Calculated properties

Within PBE0-D3(BJ), the gas-phase reaction AuCl(vtms) → AuCl + SiMe3(vinyl) (vtms: vinyltrimethylsilane) is found to have a shortest Au–C bond distance to the departing ligand in the reactant of 2.145 Å, a longest Au-C contact to the leaving ligand before dissociation, in the reactant of 2.154 Å, a total WMBO to the leaving ligand of 0.79, a QTAIM charge of the leaving ligand in the reactant of 0.17 e and a vertical electronic dissociation energy (unrelaxed fragments) of 240 kJ mol⁻¹.
Within ωB97M-V//ωB97X-D3(BJ), the gas-phase dissociation Zr(SiCl3)Cl3⁺ (rearranged) → Zr(SiCl3)Cl2⁺ (rearranged) + Cl (remark: not checked against measurements) is found to have a ΔE<sub>diss</sub>(0 K) of 2.62 eV.
An O atom (bonded to 2 In and 1 Ga; 2.14 Å from the defect) at interstitial H (charge -1; as a hydroxyl; nearest metals Ga at 2.3 Å, In at 2.5 Å, In at 2.5 Å, In at 2.8 Å and Ga at 2.9 Å) in amorphous In-Ga-Zn-O (In:Ga:Zn = 3:1:1) was studied in LAK on r2SCAN geometries (remark: such values missed their lab check; a learned potential made the glass; it may ionize in a larger cell; metals trap two of the electrons, and in HSE06 such forms are almost never as stable as charge +1; includes a lasting rearrangement of the glass), where its nuclear quadrupole coupling constant C_Q of ¹⁷O equals 4.73 MHz.
Ta segregant at the coincidence interface between Cu(111) and β-Si<sub>3</sub>N<sub>4</sub>(0001) (solute on the most open Cu site, one per 0.50 nm², 9:1 cell match, 0° rotation, Si<sub>3</sub>N<sub>4</sub> strain -0.3% and -0.3%) was studied in DFT (r2SCAN) (remark: not checked against measurements; an idealized interface, with no sites tried inside the Si3N4; the solute relaxes over 1 Å off that site), where its segregation energy relative to a substitutional site in bulk Cu (negative = favorable segregation) equals 0.02 eV.
The etch step (*N)2GeF2 + HF(g) → (*N)GeF3···*NH (HF adding across the Ge-N back bond; once the site has reacted with 1 HF; Ge in place of the reacting Si atom; the site also has a dative bond to *NH2) on β-Si<sub>3</sub>N<sub>4</sub>(0001) with surface densities of 6.0 NH<sub>2</sub>/nm² and 6.0 NH/nm² (lateral cell area of 1.50 nm²) was studied in r2SCAN+rVV10, where its Bader charge of the reacting Ge atom in the activated complex equals 2.45 e, its Bader charge of the reacting N atom in the activated complex equals -2.05 e, its Bader charge of the reacting F atom in the activated complex equals -0.78 e and its Bader charge of the reacting H atom in the activated complex equals 0.57 e.
The band of the antisymmetric N-H stretch of hydrogen-bonded NH2 bonded to Al (one mode per cell) at the reacting site after the step N-H* + Hf(NMe2)4 → N-Hf(NMe2)3* + HNMe2 on NH<sub>2</sub>/H-terminated AlN(10-10) (one NH<sub>2</sub> on each surface Al, one H on each surface N) (lateral cell size 0.9 nm²) was studied in rev-vdW-DF2 (remark: the product may have lower forms), where its band position (harmonic approximation) equals 3428 cm⁻¹.
Within LAK on r2SCAN geometries, an O atom (bonded to 1 In, 1 Ga and 2 Zn; to 1 In, 1 Ga and 1 Zn without the defect; 2.52 Å from the defect) at an O vacancy holding two H (charge +2; as one H on metal and a hydroxyl; the missing O was bonded to 1 Ga and 2 Zn; nearest metals Ga at 2.1 Å, Zn at 2.2 Å, Zn at 2.5 Å, Zn at 3.3 Å and Ga at 3.9 Å) in amorphous InGaZnO4 of low density (5.53 g/cm³) (remark: such values missed their lab check; a learned potential made the glass; the sign means little, as η is near 1) is found to have a nuclear quadrupole coupling constant C_Q of ¹⁷O of 2.53 MHz.
An O atom (in C2CoNO3; bonded to C, and to Ru of the surface) of reacted Co(CO)3(NO) (split into C2CoNO3 (on Al and Ru) and CO (on Ru)) on bare (110) face of RuAl (areal coverage of 1.00 per square nanometer) was studied in r2SCAN on r2SCAN+rVV10 geometries (remark: other products may be lower), where its initial-state Bader charge of O (no core hole) equals -1.13 e, its Bader charge on O in the core-hole state, including the charge of the hole equals -0.76 e and its adsorbate's uptake of Bader electrons in response to core ionisation (overstates the charge transfer) equals 0.91.
Within optB88-vdW//rev-vdW-DF2, SiF adlayer on Si-terminated C54-TiSi<sub>2</sub>(111) (simulation cell of 1.36 nm² in the surface plane) (remark: not checked against measurements; lies above a mixture of thinner and denser layers in rev-vdW-DF2) is found to have a mean energy of formation per adspecies at a surface density of 7.3 nm⁻², relative to HF(g), SiH<sub>4</sub>(g) and H<sub>2</sub>(g) of -1.39 eV.
An O atom (bonded to 2 In and 1 Ga; 3.28 Å from the defect) at interstitial H (charge +1; as a hydroxyl; nearest metals In at 2.6 Å, In at 2.7 Å, In at 2.8 Å, Ga at 2.9 Å and In at 3.5 Å) in amorphous In-Ga-O with In:Ga = 3:1 was studied in LAK on r2SCAN geometries (remark: such values missed their lab check; a learned potential made the glass), where its nuclear quadrupole coupling constant C_Q of ¹⁷O equals 5.25 MHz.
An O atom (bonded to 3 Zn at 1.83 to 1.96 Å) in amorphous In-Ga-Zn-O (In:Ga:Zn = 1:3:6) (defect-free quenched configuration #1) was studied in DFT (r2SCAN) (remark: such values missed their lab check; a learned potential made the glass), where its nuclear quadrupole coupling constant C_Q of ¹⁷O equals 4.37 MHz and its quadrupolar asymmetry equals 0.77.
gaseous W(NMe2)5 was studied in PBE0-D3(BJ), where its minimum W-N distance from the central atom to a ligand equals 1.958 Å, its max. W-N bond length (central atom to ligand) equals 2.019 Å, its intrinsic atomic orbital charge on the central W equals 1.49 e and its Bader partial charge on the W centre equals 2.45 e.